DFT results

formula; space group; functional; result
Mg2Cd3S5; I-4m2; HSE06; computed energy band gap 2.92 eV
perovskite BiRhO3; -; r2SCAN+rVV10; "ρ 9.92 g/cm³; formation energy with respect to competing phases 25 meV atom⁻¹; cohesive energy (E_coh) 4.52 eV per atom"
Li3LaAs2; P-3m1; r2SCAN+rVV10; volume per atom 19.1 Å³ per atom
U5O13; Pmmm; r2SCAN+U; magnetization M 0.00 μB/atom